SnHf3Se8 (No. 10), 2D sheet, 1L / HSE06+D3 / average distance from each atom to its closest neighbor: 2.671 Å / distance between the outermost atomic planes: 3.136 Å / lattice parameter along the a axis: 6.519 Å / b: 7.549 Å